First-principles data

Calculations on a Gd2Re3B6(001) slab (C2/c, No. 15) (outermost layer half a layer of Re, subsurface Gd) with r²SCAN yield a local magnetic moment of the topmost Gd atoms of 7.07 μ_B.
Calculations on O_i in alpha-cristobalite germanium dioxide (P41212, No. 92) with r2SCAN with HSE06 band edges yield a no. of unpaired electrons for defect charge +2 of 2, a no. of unpaired electrons for defect charge +1 of 1, a no. of unpaired electrons for defect charge 0 of 0.00, a no. of unpaired electrons for defect charge -1 of 1 and a no. of unpaired electrons for defect charge -2 of 0.00.
With r²SCAN, we obtain for the (101) surface of Ca5(AsO4)3F (calcium arsenate fluoride) (P-1, No. 2) (outermost layer half a layer of O, subsurface Ca, half a layer of O and O) a γ_surf of 0.85 J/m².
Calculations on an ordered In0.25Ga0.75Sb(110) slab (P-43m, No. 215) (outermost layer InGaSb2, subsurface Ga2Sb2, from the bulk band edges) with r2SCAN+rVV10 yield an electron affinity of 4.43 eV.